formula & system & theory & remark & reaction energy (electronic) [eV] & Gibbs reaction energy at 200 °C, all gases at 1 bar each [eV] & Gibbs reaction energy at 300 °C, all gases at 1 bar each [eV] & Gibbs reaction energy at 400 °C, all gases at 1 bar each [eV] \\
\hline
reaction Ir(acac)(CO)2(g) + 3 H2O(g) → Ir(s) + 7 CO(g) + 13/2 H2(g) & acac: acetylacetonate & RPBE//rev-vdW-DF2 & this method missed its lab check, putting depositions too far uphill & 8.65 & 0.82 & -0.47 & -1.76 \\
reaction 26 NiSi(s) + Ni(dmap)2(g) → 27/2 Ni2Si(s) + 1/2 Si3N4(s) + SiO2(s) + 10 SiC(s) + 12 H2(g) & dmap: 1-dimethylamino-2-propoxide & RPBE//rev-vdW-DF2 & this method missed its lab check, putting depositions too far uphill & -4.51 & -13.05 & -14.31 & -15.55 \\
reaction Ru(cymene)(tmm)(g) + 4 CH3CH2OH(g) → Ru(s) + 4 CH3CHO(g) + 7 C2H4(g) & cymene: p-cymene, tmm: trimethylenemethane & rev-vdW-DF2 & this method missed its lab check, putting depositions too far uphill & 5.64 & -0.05 & -1.07 & -2.08 \\
the reaction Ir(EtCp)(cod)(g) + AlI3(g) + 9/2 H2(g) → IrAl(s) + 15/2 C2H4(g) + 3/2 I2(g) & cod: 1,5-cyclooctadiene & r2SCAN+rVV10//rev-vdW-DF2 & this method missed its lab check, putting depositions too far uphill & 3.29 & 0.76 & 0.17 & -0.40 \\
the reaction Ru(chd)(CO)3(g) + 6 AlH3(N(CH3)3)(g) → RuAl6(s) + C6H6(g) + 6 N(CH3)3(g) + 3 CO(g) + 10 H2(g) & chd: 1,3-cyclohexadiene & r2SCAN+rVV10//rev-vdW-DF2 & this method missed its lab check, putting depositions too far uphill & 0.71 & -7.73 & -9.33 & -10.93 \\
reaction 39 NiSi(s) + Ni(iPr-amd)2(g) → 20 Ni2Si(s) + Si3N4(s) + 16 SiC(s) + 17 H2(g) & iPr-amd: N,N'-diisopropylacetamidinate & optB88-vdW//rev-vdW-DF2 & this method missed its lab check, putting depositions too far uphill & -7.75 & -19.67 & -21.41 & -23.12 \\
the reaction MoO2Br2(g) + CH3OH(g) → Mo(s) + HCHO(g) + O2(g) + 2 HBr(g) & - & r2SCAN+rVV10//rev-vdW-DF2 & this method missed its lab check, putting depositions too far uphill & 6.76 & 5.22 & 4.96 & 4.70 \\
reaction 2 Ni(iPr-dad)2(g) + SiHCl3(g) → Ni2Si(s) + 4 CH3CHCH2(g) + 4 CH3CN(g) + 4 C2H4(g) + 4 HCN(g) + 3 H2(g) + 3 HCl(g) & iPr-dad: 1,4-diisopropyl-1,4-diazabutadiene & RPBE//rev-vdW-DF2 & this method missed its lab check, putting depositions too far uphill & 10.20 & -6.88 & -9.98 & -13.08 \\
reaction [RuCl2(CO)3]2(g) + 5/3 Si3H8(g) → Ru2Si3(s) + 2 SiCl2(g) + 6 CO(g) + 20/3 H2(g) & - & RPBE//rev-vdW-DF2 & this method missed its lab check, putting depositions too far uphill & 1.80 & -6.29 & -7.81 & -9.31 \\
reaction 1/2 [RhCl(CO)2]2(g) + 4/3 SiH3CH3(g) → RhSi(s) + 1/3 SiHCl3(g) + 2 CO(g) + 11/6 H2(g) + 4/3 CH3(g) & - & rev-vdW-DF2 & this method missed its lab check, putting depositions too far uphill & 1.95 & -0.62 & -1.09 & -1.56 \\
reaction 3 Ir(C2H4)2Cp(g) + SiHCl3(g) + 5/2 H2(g) → Ir3Si(s) + 3 CpH(g) + 6 C2H4(g) + 3 HCl(g) & - & rev-vdW-DF2 & this method missed its lab check, putting depositions too far uphill & 0.54 & -3.91 & -4.81 & -5.68 \\
reaction 1/2 [Cu(Me-amd)]2(g) + [AlI3]2(g) + 5/2 H2(g) → CuAl2(s) + CH3CHNCH3(g) + HCN(g) + 6 HI(g) & Me-amd: N,N'-dimethylacetamidinate & r2SCAN+rVV10//rev-vdW-DF2 & this method missed its lab check, putting depositions too far uphill & 7.81 & 4.39 & 3.77 & 3.17 \\
the reaction 2 MoOCl4(g) + 7 SiH2Cl2(g) → MoSi2(s) + MoO2Cl2(g) + 5 SiCl4(g) + 7 H2(g) & - & rev-vdW-DF2 & this method missed its lab check, putting depositions too far uphill & -5.37 & -6.94 & -7.21 & -7.48 \\
the reaction Pt(CH3)2(CO)2(g) → Pt(s) + 2 CO(g) + 2 CH3(g) & - & optB88-vdW//rev-vdW-DF2 & this method missed its lab check, putting depositions too far uphill & 4.02 & 1.71 & 1.30 & 0.89 \\
reaction Ni(dmap)2(g) + 2/3 Si3H8(g) → NiSi2(s) + CH3N(CH3)CH2C(CH3)O(g) + CH3CHCH2(g) + CH3NCH2(g) + 8/3 H2(g) + H2O(g) & dmap: 1-dimethylamino-2-propoxide & rev-vdW-DF2 & this method missed its lab check, putting depositions too far uphill & 0.00 & -4.13 & -4.90 & -5.67 \\
the reaction 5/2 [Al(N(CH3)2)3]2(g) + TaCl5(g) → Ta(s) + 5 Al(N(CH3)2)2Cl(g) + 5 CH3NCH2(g) + 5/2 H2(g) & - & optB88-vdW//rev-vdW-DF2 & this method missed its lab check, putting depositions too far uphill & 10.81 & 2.35 & 0.80 & -0.75 \\